Calculated properties

formula; space group; functional; result; measured
ReNF₄; P1; r2SCAN+rVV10; "D_calc 5.21 g cm⁻³; energy above the convex hull of competing phases 112 meV atom⁻¹; cohesive energy E_c 4.50 eV atom⁻¹"; -
Ba₂Mn₂O₅; Cmcm; r2SCAN+U; calculated minimum direct band gap 1.77 eV; -
Mn₃Ir₅P; P4/nmm; DFT-r2SCAN; cell volume per atom 13.8 Å³ per atom; -
CuCr2Se4; Fd-3m; DFT-PBE; calculated electronic band gap 0.00 eV; band gap = 0 eV (spinel, metallic, no gap)